According to CCSD(T)//ωB97X-D3(BJ), Br⁺ fragment ion production via e⁻ + AlHBr → AlH + Br⁺ + 2e⁻ in the gas phase (remark: not checked against measurements) has a thermochemical threshold energy at 0 K of 14.58 eV.
According to B3LYP-D4/C-PCM, the second transition state in the aqueous cleavage of the Al-N bond of [Al(OH)3-NH2]⁻ (a cluster model of AlN in an alkali) by HF (3 further explicit waters, etchant at 1 mol/L, a path on which the metal first binds the new group; at this point: Al-N breaks) has a Al-N distance (bond to the leaving group) of 3.103 Å and a magnitude of the imaginary frequency of 123 cm-1.
At the CCSD(T)//PBE0-D3(BJ) level, the gas-phase reaction IrCl(cod) + SiH4 → IrH(cod) + SiH3Cl (cod: 1,5-cyclooctadiene) (remark: not checked against measurements) shows a reaction enthalpy at 298 K of 51.6 kJ/mol.
At the r2SCAN+rVV10 level, the etch step (*O)SiF3 + *Si-F → *O-*Si + SiF4(g) (SiF4 leaving, with a neighbour's F; once the site has reacted with 2 HF) on α-cristobalite SiO₂(101) with 4.9 F atoms per nm² (cell area 1.63 nm²) (remark: not checked against measurements) shows a reaction energy (to the adsorbed products, before desorption) of 2.67 eV.
According to transition-state theory with Eckart tunneling on PBE0-D3(BJ)//ωB97X-D3(BJ), the ligand-exchange pathway from IrF₆ + SiCl₄ to IrClF₅ + SiCl₃F in the gas phase (remark: not checked against measurements; strong spin-orbit coupling is left out) has a log10 of the rate constant in cm³ molecule⁻¹ s⁻¹ (100 °C, high-pressure limit) of -27.7, a log10 of the rate constant in cm³ molecule⁻¹ s⁻¹ (200 °C, high-pressure limit) of -24.7, a log10 of the rate constant in cm³ molecule⁻¹ s⁻¹ (300 °C, high-pressure limit) of -22.7 and a log10 of the rate constant in cm³ molecule⁻¹ s⁻¹ (400 °C, high-pressure limit) of -21.3.
According to transition-state theory on r2SCAN+rVV10, the reaction [C4H7O2]* + HfCp(NMe2)3 → NMe2* + [C4H7O2]Hf(C5H5)(NMe2)2* (HfCp(NMe2)3 = (cyclopentadienyl)tris(dimethylamido)hafnium) at a full inhibitor layer of butanoic acid (bound by nPrCOOH + OH* → C4H7O2* + H2O; 5.0 per nm²), less one molecule per cell, on amorphous HfO₂ surface bearing 6.7 OH groups per nm² (10 Pa gas pressure, 1.19 nm² cell) (remark: not checked against measurements; from a constrained structure, not a true saddle; one patch of a glass that a learned potential made; with estimated vibrations) has a log10 of the prefactor of the reaction from the adsorbed state in s⁻¹ (250 °C) of 10.6 and a log10 of the rate constant of the reaction from the adsorbed state in s⁻¹ (250 °C) of -28.7.
According to DFT-r2SCAN, an isolated 1.29 nm thick (100) slab of cubic nickel monoaluminide [#221] (9 atomic layers thick, Al-terminated top and bottom, top side covered with 6.1 ordered H adatoms per nm²) has a density of states at the Fermi level (per atom of the conductor) of 0.496 states/(eV atom).
According to rev-vdW-DF2, near-surface outward diffusion of atomic O in the Al-terminated Al₃Ti(110) slab (areal density 1.4 O atoms/nm², from the strongest binding site no more than 2.15 Å below the surface to the strongest one on it) (remark: not checked against measurements) has an overall barrier (without zero-point energy) of 0.33 eV, a zero-point correction to the barrier of -0.01 eV and a rate prefactor (300 °C) of 4.9e+12 s⁻¹.
According to DFT-r2SCAN, an O atom (bonded to 3 Ga at 1.85 to 1.99 Å) in a-Ga-Zn-O (cation ratio Ga:Zn = 5:1) (pristine structure from quench run 2) (remark: such values missed their lab check; a learned potential made the glass) has a quadrupole coupling C_Q of ¹⁷O of 5.19 MHz and a field-gradient asymmetry η of 0.72.
According to rev-vdW-DF2, the reaction CH3N(CH3)CHO* + O* → CH3N(CH3)CO* + OH* on Cu(111) (remark: not checked against measurements) has a reaction energy (each species adsorbed separately) of -0.16 eV.
At the transition-state theory on optB88-vdW//r2SCAN+rVV10 level, the reaction Ru(EtCp)2 → C14H17Ru* + H* (by C-H scission; Ru(EtCp)2 = bis(ethylcyclopentadienyl)ruthenium) at a full inhibitor layer of trimethoxy(propyl)silane (bound by Si(nPr)(OMe)3 → SiC5H13O2* + CH2O* + ½ H2; 2.0 per nm²), less one molecule per cell, on pristine W(110) (10 Pa gas pressure, 1.48 nm² cell) (remark: not checked against measurements; the reference layer relaxed to a lower form; with estimated vibrations) shows a log10 of the net rate per site in s⁻¹, ignoring competing reactions (150 °C) of 4.2, a log10 of the net rate per site in s⁻¹, ignoring competing reactions (250 °C) of 4.1 and a log10 of the net rate per site in s⁻¹, ignoring competing reactions (350 °C) of 4.1.
At the r2SCAN-D4/SMD//B3LYP-D4 with 12 explicit outer waters level, the dissociation step [Pb(NO₃)(H₂O)₄]⁺ = [Pb(NO₃)(OH)(H₂O)₃] + H⁺ (aqueous) (ligand, in any protonation state: nitrate) (remark: the same calculation in ωB97M-V/SMD missed its lab check; the method's mean absolute error on like measurements is 2.6 log units) shows a pKa at 25 °C of 3.2.